Computed values

r2SCAN meta-GGA predicts that Sr₃Hf₂TiO₉ [No. 164] has an average QTAIM atomic volume of Sr of 16.7 Å3, an average QTAIM atomic volume of Hf of 9.5 Å3, an average QTAIM atomic volume of Ti of 6.7 Å3 and an average QTAIM atomic volume of O of 13.7 Å3. r²SCAN+U predicts that K3CdNi2F9 [P-3m1] has an average QTAIM atomic volume of K of 18.5 Å3, an average QTAIM atomic volume of Cd of 13.3 Å3, an average QTAIM atomic volume of Ni of 8.6 Å3 and an average QTAIM atomic volume of F of 14.0 Å3.